Formula, Space group, Case, Functional, Remark, Result
gas-phase reaction HN(CH3)2 + cyclo[OSiH2OSiH2OSiH2OSiH2] → CH3N(CH3)SiH2OSiH2OSiH2OSiH2OH, -, second reactant: a molecular model of a siloxane ring of four Si; surface modeled: silica, PW6B95-D3(BJ)//ωB97X-D3(BJ), not checked against measurements, H(products) − H(reactants) at 298 K 34.7 kJ mol⁻¹
cubic AsB, -, "Sn at the As position, 1E20 defects/cc, defect charge -1, free-carrier scattering off", HSE06 (partly with r²SCAN force constants) + T-matrix and Boltzmann transport, the same calculation in r2SCAN missed its lab check on dopants that give free carriers, suppression of the phonon thermal conductivity at 300 K 88 %; additional thermal resistivity at 300 K 4.3 m K/kW
amorphous Al2O3 with 7.2 OH per nm², -, "reaction O-H* + Si2H6 → O-SiH2(SiH3)* + H2, 1.11 nm² cell, gas at 10 Pa", transition-state theory on rev-vdW-DF2//r²SCAN+rVV10, this method missed its lab check on sticking probabilities; includes a surface proton's move; one patch of a glass that a learned potential made; the slab has a lower form; with estimated vibrations, "log10 k_fwd (k_fwd in s⁻¹, adsorbed reactant) at 250 °C 2.7"
4H-SiC, P63mc, "Mg on Si's site next to interstitial H, 4H polytype, charge 0, spin 1/2, on the quasi-cubic site of Si, about C1 symmetry, nucleus: C with 4 Si at 1.88 to 1.90 Å, 2.84 Å from the atom with the most spin", r²SCAN on HSE06 geometries, in a test radical the isotropic part was over 25% off the all-electron value, carbon-13 contact hyperfine coupling 17.8 MHz; ¹³C anisotropic hyperfine parameter b (A∥ = a + 2b) 10.5 MHz
bare TiN(100), -, "tetrakis(dimethylamido)zirconium adsorbed on a full inhibitor layer of aniline (bound by aniline → C6H6N* + ½ H2; 4.5 per nm²), 1.78 nm² cell", optB88-vdW//r²SCAN+rVV10, not checked against measurements; its electronic state is in doubt, "energy of molecular adsorption, with negative values meaning bound -0.86 eV"
clean W(110) surface, -, "C atom (in C3H9Si; bonded to 3 H and Si, and to W of the surface; one of 2 alike) of reacted SiMe3Cl (split into C3H9Si (on W) and Cl (on W)), adsorbate coverage of 0.88 per nm²", RPBE ΔSCF on r²SCAN+rVV10 geometries, not checked against measurements; other products may be lower, C 1s core-level shift relative to C bonded to 3 H and Si in gas-phase SiMe3Cl (adsorbate-free surface's work function added) -1.50 eV
gas-phase EI fragmentation pathway TaCl₂Br₂ + e⁻ → TaClBr₂ + Cl⁺ + 2e⁻, -, -, ωB97M-V//ωB97X-D3(BJ), not checked against measurements; a ground state's spin is unsure, "Eth (thermochemical, 0 K) 17.43 eV"
SiO₂ on polar-face GaN, -, Ga atom (bonded to 3 N at 1.87 to 1.89 Å; 2.3 Å from the defect's centre; 1.0 Å into the GaN from the interface at the Ga face (0001) of GaN) at an O vacancy (charge +2; 1.2 Å into the amorphous SiO2 from the interface at the Ga face (0001) of GaN) in a stack, r²SCAN ΔSCF on HSE06 geometries, atoms' shifts narrowly missed their lab check; one small model of the interface; atoms move off their sites, Ga 2p core-level shift relative to the same atom in the defect-free structure 1.65 eV
bare Mo(110), -, "reaction MoO2Br2 → MoO2Br* + Br* at a full inhibitor layer of bis(dimethylamino)dimethylsilane (bound by SiMe2(NMe2)2 → SiC6H17N2* + ½ H2; 2.0 per nm²), less one molecule per cell,, 1.54 nm² cell, gas at 10 Pa", transition-state theory on rev-vdW-DF2//r²SCAN+rVV10, "not checked against measurements; an unconfirmed saddle; other bonds change too; the product can fall back, so it assumes a further step that takes 1 s; with estimated vibrations", "log10 of net reaction events per site per second at 250 °C, disregarding competing reactions 1.9; log10 of net reaction events per site per second at 400 °C, disregarding competing reactions 1.5; log10 of net reaction events per site per second at 550 °C, disregarding competing reactions 1.2"
amorphous In-Ga-Zn oxide (In:Ga:Zn = 1:4:1), -, "In atom (bonded to 5 O at 2.08 to 2.22 Å), defect-free, quenched sample 2", HSE06 on r²SCAN geometries, "such values missed their lab check, which had only other elements; a learned potential made the glass", C_Q(¹¹⁵In) -214 MHz
an isolated pair of neutral Fe atoms, -, "lowest electronic state found, head-on collision, by centre-of-mass energy", scalar-relativistic ωB97M-V, not checked against measurements, apsis of the collision at 1 eV 1.875 Å; apsis of the collision at 3 eV 1.629 Å; apsis of the collision at 10 eV 1.336 Å; apsis of the collision at 30 eV 1.117 Å; apsis of the collision at 100 eV 0.900 Å; apsis of the collision at 300 eV 0.702 Å
reaction Ru(C2H5)Cp(CO)2* → Ru(CH3CH)Cp(CO)2* + H* on Ru(0001) precovered with 1.9 (Cp) per nm², -, A = 1.59 nm², RPBE//rev-vdW-DF2, -, ETS relative to the gas-phase reactant 0.88 eV; ΔETS relative to the clean surface (gas-phase reference for both) 0.76 eV
"amorphous mixed oxide of indium, gallium and zinc in the atomic proportions 10:1:1", -, "In atom (bonded to 5 O; 3.41 Å from the defect) at interstitial H (charge -1; as H on metal; nearest metals In at 1.9 Å, In at 2.2 Å, In at 2.5 Å, In at 3.4 Å and In at 3.6 Å)", r2SCAN, "not checked against measurements; a learned potential made the glass; usually not the lowest form at this charge; includes a lasting rearrangement of the glass; without the cell's charged background, about 0.2 eV higher per unit of positive charge; with the core hole its sign may differ", "In 1s binding energy shift without final-state effects, relative to the In average in the defect-free film -0.12 eV; initial-state contribution to the In 1s binding energy shift, referenced to the same atom with no defect present -0.01 eV"
cubic AlP, -, "Na at the Al position, charge state -2", r2SCAN, -, direction-independent on-site spring constant k of sodium 5.3 eV/Å²
gas-phase reaction Al(N(CH3)2)Br2 → AlBr2 + N(CH3)2, -, -, a collision-limit estimate on PBE0-D3(BJ) with Lindemann falloff, not checked against measurements, "log k upper limit (base 10, k in s⁻¹) at 300 °C and 100 Pa N₂ -13.1"
the gas-phase dissociative ionization e⁻ + InBr3(NHMe2) → InBr2(NHMe2) + Br⁺ + 2 e⁻, -, -, B2GP-PLYP-D3(BJ)//ωB97X-D3(BJ), not checked against measurements, "Eth (thermochemical, 0 K) 15.21 eV"